crystal	space group	measured	method	shear modulus [GPa]	Young's modulus [GPa]	Poisson ratio	density [g/cm³]	hydrostatic bulk modulus [GPa]	universal anisotropy index
Y3ONSe2	C2/m	-	DFT (r2SCAN)	46.0	116	0.26	5.19	76.4	0.68
tetragonal KTl(CN)₄	I4₁/a	-	DFT (r2SCAN)	4.0	10.6	0.33	2.79	10.4	0.82
orthorhombic Y₂IrB₁₀	Pbam	-	DFT (r2SCAN)	117	293	0.25	5.94	199	1.5
trigonal CaZn₂P₂	P3̄m1	-	DFT (r2SCAN)	50.4	123	0.22	4.07	74.1	0.24
orthorhombic Sc₆Ir₅Zn	Immm	-	DFT (r2SCAN)	68.1	179	0.31	10.7	160	0.32
tetragonal CH₃CeO₇S	P4₃	-	r²SCAN+U	22.9	56.4	0.23	3.46	34.9	0.89
LaNi4Ga6	P-6m2	-	DFT (r2SCAN)	53.8	141	0.31	7.97	125	0.02
orthorhombic SrCuO₂	-	density = 5.32 g/cm³ (single crystal, X-ray density)	DFT (r2SCAN)	48.5	125	0.29	5.34	91.5	1.7
trigonal C₇H₃N₂NaO₆	P3₁21	-	r²SCAN+rVV10	13.5	34.1	0.27	1.90	23.6	0.75
cubic antiperovskite Sr₃BiN	-	-	r²SCAN+rVV10	41.6	97.4	0.17	5.74	49.4	0.01
trigonal AgTaTeO₆	P3̄1c	-	DFT (r2SCAN)	24.1	65.7	0.37	6.88	57.8	4.8
orthorhombic CaAg₂TeSe₄	Imma	-	DFT (r2SCAN)	18.1	49.1	0.36	6.07	56.5	0.30
monoclinic LaCuMgSe₃	P2₁/m	-	DFT (r2SCAN)	31.0	79.1	0.27	5.58	56.3	0.40
rhombohedral N	R3̄c	bulk modulus = 2.98 GPa (hexagonal ε, high-pressure phase, extrapolated to zero pressure, diamond anvil XRD); N2 (solid, Pa-3): density = 1035 kg/m³ (solid at low temperature)	r²SCAN+rVV10	1.3	3.5	0.32	1.15	3.2	0.12
RhBi4	P4/nbm	RhBi4 (α, Ia-3d): density = 11.24 g/cm³ (pycnometric)	r²SCAN+rVV10	16.7	46.4	0.39	11.6	65.7	4.1
monoclinic Ba₆SrIn₂	C2/m	-	DFT (r2SCAN)	7.1	17.9	0.25	4.15	12.0	1.3
orthorhombic Rb₂AuBi	Cmcm	-	r²SCAN+rVV10	6.0	16.1	0.34	6.28	15.6	3.7
La2CuSbS5	Ima2	-	DFT (r2SCAN)	36.1	91.4	0.27	5.31	64.5	0.23
tetragonal Mn₅Ga₂Si	I4/mmm	-	DFT (r2SCAN)	85.1	209	0.23	7.17	126	0.57
monoclinic C₄H₃AgN₂O	P2₁/c	-	r²SCAN+rVV10	13.7	36.4	0.32	3.13	26.3	4.5
monoclinic BaIn₂F₈	C2/m	-	DFT (r2SCAN)	37.2	99.9	0.34	6.07	104	2.4
monoclinic La₂RuZn₆	C2/m	-	DFT (r2SCAN)	22.7	60.9	0.34	7.34	55.3	8.6
tetragonal CaRh₂CuB	P4/mmm	-	DFT (r2SCAN)	60.9	161	0.32	7.52	148	1.7
orthorhombic CaYCu₄	Imm2	-	DFT (r2SCAN)	25.5	68.8	0.35	5.92	72.6	0.40